reaction Al(C2H5)* + H* → Al* + C2H6* on Al/Cu-terminated θ-CuAl2(101) by RPBE//rev-vdW-DF2 (remark: this method puts whole depositions too far uphill) -> ΔE of reaction with adsorbates at infinite separation -0.19 eV
wurtzite BeO (P63mc), F on O's site, net spin 1 μB at charge 0 and 0 μB at charge -1 by HISS (remark: one charge is never the lowest (negative U); such values missed their lab check) -> PL band width W(0 K) for hole capture by the -1 state 0.90 eV
trimethylsilylated α-cristobalite SiO₂(101) (2.4 OSiMe3/nm², 2.4 OH/nm²), Ti atom (bonded to 4 Br, and to O of the surface) of intact adsorbed TiBr4, at a coverage of 0.61/nm² by HSE06 ΔSCF on r2SCAN+rVV10 geometries (remark: not checked against measurements; one of several forms of this termination; less sure, as electrons probably drifted into a level that the hole pulls down; less sure for a transition metal in a compound) -> Ti 2p3/2 BE shift from Ti with 4 bonded Br neighbors in TiBr₄ vapor -1.42 eV
ZrO₂(-111) (monoclinic, fluorinated surface, 18.0 F/nm²), reaction Zr(CH3COO)3* + F* + CH3COOH(g) → Zr(CH3COO)4* + HF(g) at a top Zr atom (originally bonded to 6 F; already out on the surface, 6.4 Å from its lattice site), rebuilt surface geometry, in-plane cell area 1.33 nm² by RPBE//r2SCAN+rVV10 (remark: not checked against measurements; includes a rearrangement of the surface; the surface has many rebuilt forms, and lower ones may exist; the surface is metastable, as it has a lower form) -> energy change on ligand uptake 0.51 eV
anatase (TiO₂), Zn_{Ti}, N↑ − N↓ equivalent to 1 μB at q = -1 and 0 μB at q = -2 by DD-r2SCAN (remark: one charge is never the lowest (negative U); from an extrapolated curve; such barriers missed their lab check, and real ones can be far lower) -> nonradiative electron capture barrier in the Marcus approximation, charge state -1 before capture 0.29 eV
reaction producing Sc(OH)₂(NH₂)(H₂O) plus ScF₃(H₂O) from Sc(OH)₂(NHScF₂(H₂O))(H₂O) and HF in aqueous medium, 1 M undissociated species in pure water, implicit solvent only by DLPNO-CCSD(T)/CBS//B3LYP-D4 plus ωB97M-V/SMD solvation (remark: checked against only a few measurements; the continuum hydrates HF too weakly) -> Gibbs free energy change for the reaction at 25 °C -110.4 kJ/mol
β-ZrF4(100) with one added ZrF4 unit, reaction Zr(CF3COO)* + 3 F* → ZrF3(CF3COO)(g) at the added Zr atom (originally bonded to 6 F), 1.54 nm² cell by HSE06-D3(BJ)//r2SCAN+rVV10 (remark: not checked against measurements) -> energy change on desorption of the etch product 2.32 eV
reaction 3/2 Ti(N(CH3)2)2Cl2(g) + 5 Al(C2H5)3(g) → TiAl(s) + 3 Al(N(CH3)2)(C2H5)2(g) + Al(C2H5)2Cl(g) + 1/2 TiCl4(g) + 7/2 C2H4(g) + 7/2 C2H6(g) by RPBE//rev-vdW-DF2 (remark: this method missed its lab check, putting depositions too far uphill) -> E_elec(products) − E_elec(reactants) 0.01 eV, free energy change of the reaction at 200 °C, 1 bar of each gas -2.87 eV, free energy change of the reaction at 300 °C, 1 bar of each gas -3.44 eV, free energy change of the reaction at 400 °C, 1 bar of each gas -3.99 eV